First-principles data

r2SCAN+rVV10 run on amorphous Sn59Zn25In9Ga7 oxide (remark: a learned potential made the glass) finished: ρ = 6.447 g/cm3, Young's modulus = 129 GPa, mean coordination of the cations = 5.47, mean nearest-neighbour bond distance = 2.056 Å, formation energy per atom (E_form) = -1.74 eV per atom
r2SCAN+rVV10 run on a-(Ta2O5)0.22(HfO2)0.268(ZrO2)0.268(TiO2)0.244 (remark: a learned potential made the glass) finished: ρ = 7.009 g/cm3, Young's modulus = 119 GPa, mean coordination of the cations = 5.97, mean nearest-neighbour bond distance = 2.035 Å, formation energy per atom (E_form) = -3.36 eV per atom
r2SCAN+rVV10 run on amorphous Al63B37 oxynitride with 32% N (remark: a learned potential made the glass) finished: ρ = 2.800 g/cm3, Young's modulus = 150 GPa, mean coordination of the cations = 3.95, mean nearest-neighbour bond distance = 1.721 Å, formation energy per atom (E_form) = -2.33 eV per atom
r2SCAN+rVV10 run on a-Te50As40Ge10 (remark: a learned potential made the glass) finished: ρ = 5.268 g/cm3, Young's modulus = 20.4 GPa, average coordination number = 2.63, mean nearest-neighbour bond distance = 2.613 Å, formation energy per atom (E_form) = 0.0948 eV per atom
r2SCAN+rVV10 run on a-Sn14Ge50Se36 (at.%) (remark: a learned potential made the glass) finished: ρ = 5.241 g/cm3, Young's modulus = 42.6 GPa, average coordination number = 3.32, mean nearest-neighbour bond distance = 2.559 Å, formation energy per atom (E_form) = -0.0934 eV per atom
r2SCAN+rVV10 run on a-La0.47Si0.38Hf0.15O1.54N0.15 (remark: a learned potential made the glass) finished: ρ = 5.561 g/cm3, Young's modulus = 88.7 GPa, mean coordination of the cations = 5.82, mean nearest-neighbour bond distance = 2.231 Å, formation energy per atom (E_form) = -3.32 eV per atom
r2SCAN+rVV10 run on a-(SiO2)0.55(MgO)0.392(Al2O3)0.058 (remark: a learned potential made the glass) finished: ρ = 2.691 g/cm3, Young's modulus = 93.0 GPa, mean coordination of the cations = 4.35, mean nearest-neighbour bond distance = 1.812 Å, formation energy per atom (E_form) = -3.00 eV per atom
r2SCAN+rVV10 run on a-(HfO2)0.718(Sc2O3)0.282 (remark: a learned potential made the glass) finished: ρ = 7.282 g/cm3, Young's modulus = 150 GPa, mean coordination of the cations = 6.23, mean nearest-neighbour bond distance = 2.110 Å, formation energy per atom (E_form) = -3.77 eV per atom
r2SCAN+rVV10 run on a-Si0.67Al0.33O0.48N0.9 (remark: a learned potential made the glass) finished: ρ = 2.997 g/cm3, Young's modulus = 200 GPa, mean coordination of the cations = 4.10, mean nearest-neighbour bond distance = 1.765 Å, formation energy per atom (E_form) = -1.75 eV per atom
a learned potential run on a-(La2O3)0.418(SiO2)0.582 finished: ρ = 4.942 g/cm3, atomic density = 66.68 atoms/nm³, average cation CN = 5.967
r2SCAN+rVV10 run on amorphous As49Te40Se11 (remark: a learned potential made the glass) finished: ρ = 5.195 g/cm3, Young's modulus = 21.3 GPa, average coordination number = 2.53, mean nearest-neighbour bond distance = 2.590 Å, formation energy per atom (E_form) = 0.0953 eV per atom
r²SCAN run on amorphous Fe43Co21B18P18 (remark: a learned potential made the glass) finished: ρ = 7.041 g/cm3, average coordination number = 11.3, mean nearest-neighbour bond distance = 2.424 Å, formation energy per atom (E_form) = -0.117 eV per atom